Calculated properties

SnMoF6 [C2/m] | r2SCAN+U and HSE06 (remark: has imaginary modes) | ε(0): 17